First-principles data

Compound  System  Functional  Net spin on all the B atoms [electrons]  Net spin on all the H atoms [electrons]  Net spin on all the N atoms [electrons]
h-BN  pair made of antisite nitrogen on the boron sublattice and the hydrogen interstitial, measured cell parameters, net charge 0, electron spin 1/2, defect symmetry close to Cs  DD-PBE0 on HSE06 geometries  0.14  0.01  0.85